DFT results

DFT-r2SCAN run on monoclinic thulium copper tungsten oxide (TmCuW2O8) (P2/c) finished: compression modulus = 116 GPa